{"compound": "clean amorphous HfO2 after addition of HBr at 7.5 nm⁻²", "system": "recoil ejection of Br from the surface, kick along the outward normal to the Br atom, which has no covalent bonds to the surface and lies 2.23 Å below the highest atom, 1.19 nm² cell at 0 K, one trajectory after a recoil of 5.44 eV", "method": "r2SCAN molecular dynamics", "remark": "a learned potential made the glass", "magnetic moment within the Br's atomic spheres (at 119.8 fs) [μB]": 0.00, "magnetic moment within the Br's atomic spheres (at 142.3 fs) [μB]": 0.00, "magnetic moment within the Br's atomic spheres (at 164.8 fs) [μB]": 0.00}